VAl3 (I4/mmm), D022 structure, in tension along [001], other stresses relaxed; r²SCAN (remark: run without spin, though a magnetic state lies lower at the highest stress); distance between the V-Al neighbours that the load stretches most (at 12.5% tensile strain): 2.965 Å; distance between the V-Al neighbours that the load stretches most (at 15% tensile strain): 3.004 Å